First-principles data

At the r2SCAN level, an O atom (bonded to 1 Ga and 2 Zn; 3.48 Å from the defect) at interstitial H (charge -1; as a hydroxyl; nearest metals Ga at 2.4 Å, Zn at 2.5 Å, Ga at 2.5 Å, Zn at 2.7 Å and Zn at 2.8 Å) in amorphous InGaZnO<sub>4</sub> generated with a cooling rate of 3 K/ps (remark: not checked against measurements; a learned potential made the glass; it may ionize in a larger cell; metals trap two of the electrons, and in HSE06 such forms are almost never as stable as charge +1; includes a lasting rearrangement of the glass; without the cell's charged background, about 0.2 eV higher per unit of positive charge; with the core hole its sign may differ) shows an O 1s binding energy shift without final-state effects, relative to the O average in the defect-free film of -0.24 eV and an O 1s binding energy shift without final-state effects, relative to the same atom in the absence of the defect of -0.18 eV.